{"formula": "tetragonal CaAg4P2", "sg": "P42/mnm", "case": "(001)-oriented surface, 4.1 Å film", "xc": "DFT-HSE06", "calculated direct gap Eg,dir [eV]": 1.210}
{"formula": "rhombohedral HfTa2Nb2", "sg": "R-3m", "xc": "PET-MAD-S 1.6 (machine-learned potential)", "minimum optical phonon frequency ω_min at the Γ point (imaginary modes negative) [cm⁻¹]": 91.48}
{"formula": "Sr2CaI6", "case": "neutral Ca vacancy in a sheet, 45-atom cell", "xc": "r2SCAN+D3(BJ)-ATM", "cell spin magnetic moment [Bohr magnetons]": 2, "maximum local spin moment [Bohr magnetons]": 0.415}
{"formula": "orthorhombic ordered Ba0.5Sr1.5Au3", "sg": "Amm2", "xc": "PET-OMAD-S (machine-learned potential)", "polycrystalline shear wave velocity [km/s]": 1.265, "Debye temperature derived from elastic moduli [K]": 140.7}
{"formula": "tetragonal Ta3W4Mo", "sg": "P4/mmm", "case": "(110)-oriented surface, 6.8 Å film", "xc": "DFT-HSE06", "remark": "doubtful: it includes the strain energy of another functional's geometry", "surface formation energy [J m-2]": 3.46}
{"formula": "tetragonal Co2Ni", "sg": "I4/mmm", "case": "(100)-oriented surface, 4.9 Å film", "xc": "DFT-r2SCAN", "nearest-neighbor distance averaged over all atoms [Å]": 2.340, "extent of the slab's atomic coordinates along the surface normal [Å]": 3.542, "minimum nearest-neighbour distance [Å]": 2.309}
{"formula": "orthorhombic Au2Ag3", "sg": "Immm", "case": "(010)-oriented surface, 8.2 Å film", "xc": "EAM (force field)", "surface formation energy [J m-2]": 1.01}
{"formula": "orthorhombic PbSn2Te3", "sg": "Immm", "case": "(010)-oriented surface, 12.7 Å film", "xc": "HISS+SOC", "remark": "doubtful: it includes the strain energy of another functional's geometry", "surface formation energy [J m-2]": 0.13}
{"formula": "hexagonal MgZr6Bi2", "sg": "P-62m", "xc": "DFT-HSE06", "calculated bandgap energy [eV]": 0.00}
{"formula": "V2MnCo9", "sg": "P4/mmm", "xc": "DFT (LDA)", "density of states within about 0.4 eV of the Fermi energy [states/eV per atom]": 1.198, "spin polarization P close to the Fermi level [%]": 20.90, "maximum local spin moment [Bohr magnetons]": 1.688}
{"formula": "orthorhombic Sr2ZnPAs", "sg": "Cmc21", "case": "(100)-oriented surface, 6.3 Å film", "xc": "HISS", "calculated bandgap energy [eV]": 0.90}
{"formula": "Be4FeSi", "sg": "F-43m", "case": "Ru substituting for Fe, 1 in 8", "xc": "DFT-PBEsol", "energy of substitution [eV]": -0.50}
{"formula": "TiVFeCo", "sg": "F-43m", "xc": "DFT-r2SCAN", "unit-cell edge length a [Å]": 5.866, "volumetric mass density [g cm⁻³]": 7.029, "nearest-neighbor distance averaged over all atoms [Å]": 2.540, "minimum nearest-neighbour distance [Å]": 2.540}
{"formula": "monoclinic FePd4Pt4", "sg": "C2/m", "xc": "TASK", "net magnetic moment μ [μ_B/atom]": 0.66}
{"formula": "rhombohedral Y4Ru2Ag", "sg": "R-3m", "case": "(10-11)-oriented surface, 8.2 Å film", "xc": "DFT-HSE06", "E_vac − EF [eV]": 2.41}
{"formula": "monoclinic NbWS3Se", "sg": "P21/m", "xc": "rVV10", "atomic volume [Å^3/atom]": 20.1}